HSE06 run on Au6Zr2Sc (C2/m), (010)-oriented surface, 7.7 Å thick film finished: density of states within about 0.2 eV of the Fermi energy = 0.434 states/eV per atom
PBEsol run on SnInMg6 (P4/mmm), lead dopant on an indium site, sublattice concentration 1/8 finished: ΔE_sub = 0.14 eV
r2SCAN run on Ti3Pd5 (P4/mmm), Be substituting for Pd (next to 2 Pd and 8 Ti), 5% Be finished: cell parameter a = 3.264 Å, unit-cell parameter c = 11.43 Å, mean distance between the dopant and its 10 nearest neighbours = 2.743 Å, relative variation of the volume per atom = -0.815 %
r2SCAN run on Co4ZrHf5 (P4/mmm), nickel dopant on a cobalt site (14-fold site), sublattice concentration 1/16 finished: density of states within about 0.4 eV of the Fermi energy = 0.635 states/eV per atom, spin polarisation of the electronic states near the Fermi level = 22.76 %, total spin moment m_s of the cell = 14.53 Bohr magnetons, max. atomic spin moment m_s = 1.373 Bohr magnetons
r2SCAN run on Nb5In (P4/mmm), neutral In vacancy, 24-atom cell finished: density of states within about 0.4 eV of the Fermi energy = 0.892 states/eV per atom
r2SCAN+D3(BJ)-ATM run on TaVO4 (C2/m), neutral fluorine interstitial, simulation box of 36 atoms finished: total spin moment m_s of the cell = 11 Bohr magnetons, max. atomic spin moment m_s = 1.589 Bohr magnetons
r2SCAN run on HgCu2SiSe2Te2 (C2), arsenic dopant on a selenium site, sublattice concentration 1/8 finished: cell parameter a = 12.76 Å, lattice constant b = 5.948 Å, unit-cell parameter c = 5.926 Å, mean distance between the dopant and its 4 nearest neighbours = 2.398 Å, relative variation of the volume per atom = -0.186 %
PBEsol run on Mg6La2Si3 (P31m), neutral La vacancy, 66-atom cell finished: density of states within about 0.4 eV of the Fermi energy = 0.316 states/eV per atom
HISS run on Mo2SSe2Te (Cm), sheet, 2 layers (remark: doubtful) finished: ionisation energy = 5.73 eV
HSE06 run on Zn2Pd3Pt2 (C2/m), (100)-oriented surface, 4.4 Å thick film finished: density of states within about 0.2 eV of the Fermi energy = 0.501 states/eV per atom
vdW-DF3-opt2 run on Zn2HgTe3 (Imm2), (010)-oriented surface, 6.6 Å thick film finished: specific surface energy = 0.39 J m-2
r2SCAN+SOC run on Sc2ZrN2 (R-3m), Hf substituting for Sc, 1 in 14 finished: density of states within about 0.4 eV of the Fermi energy = 0.515 states/eV per atom